Simulation summary

Q: What does PBEsol ΔSCF on HSE06 geometries give for an O atom (bonded to 2 Al at 1.87 to 1.93 Å, 1 Zr at 2.20 Å and 1 Hf at 2.22 Å; 0.4 Å into the orthorhombic Hf0.5Zr0.5O2 from the interface) in a stack of o-phase Hf0.5Zr0.5O2(100) on an amorphous Al2O3 layer (remark: atoms' shifts narrowly missed their lab check; one small model of the interface; the alloy is an ordered stand-in)?
A: The O 1s BE shift (vs. mean line inside orthorhombic Hf0.5Zr0.5O2) is 0.49 eV, the initial-state part of the O 1s shift (relative to the mean line inside the orthorhombic Hf0.5Zr0.5O2) is -0.02 eV and the final-state (screening) part of the O 1s shift (relative to the mean line inside the orthorhombic Hf0.5Zr0.5O2) is 0.51 eV.

Task: estimate the PBEsol ΔSCF on r2SCAN+rVV10 geometries result for an N atom (bonded to 2 C and Zr, and to Ga of the surface) of intact adsorbed ZrCp(NMe2)3 on pristine surface of amorphous InGaZnO4 (surface coverage 0.86 nm⁻²) (remark: its lab check passed, but had no case like this; one small patch, and a learned potential made the glass; at best metastable, as a reacted form is lower).
Answer: N 1s XPS binding energy referred to the vacuum level of the surface before adsorption and calibrated to a single measured peak 404.14 eV

Q: What does RPBE//rev-vdW-DF2 give for Si2H6 adsorbed on Ru/Si-terminated CsCl-type RuSi(110) (remark: the same calculation in rev-vdW-DF2 missed its lab check; an adsorbate has partly split)?
A: The adsorbate binding energy (negative = attractive) is -1.77 eV and the reaction energy of formation from gaseous SiH4 and gaseous H2 is -1.65 eV.

Task: estimate the scalar-relativistic ωB97M-V result for the isolated neutral N–Na diatomic system (lowest-energy electronic solution found, classical scattering integral over the repulsive part of the pair potential, energy as ECM) (remark: not checked against measurements).
Answer: σMT(E = 100 eV) 1.60 Å², σMT(E = 300 eV) 0.828 Å², σMT(E = 1000 eV) 0.349 Å² and σMT(E = 3000 eV) 0.123 Å²